{"compound": "alpha-aluminium oxide", "system": "substitutional Cr on the Al site, charge 0, spin 3/2, about C3 symmetry, nucleus: Al with 6 O at 1.85 to 1.99 Å, 2.64 Å from the atom with the most spin", "method": "HSE06", "quadrupole coupling constant C_Q(²⁷Al) [MHz]": 2.84, "EFG asymmetry parameter η": 0.00, "site spin magnetisation (Voronoi-cell integration) [electrons]": 0.002}
{"compound": "wurtzite aluminum nitride", "space_group": "P6_3mc", "system": "nitrogen–aluminum divacancy (V_N–V_Al), charge -1, spin 1/2, about Cs symmetry, nucleus: Al with 3 N at 1.82 to 1.84 Å, 3.37 Å from the atom with the most spin", "method": "PBEsol on HSE06 geometries", "quadrupole coupling constant C_Q(²⁷Al) [MHz]": 24.5, "site spin magnetisation (Voronoi-cell integration) [electrons]": 0.172}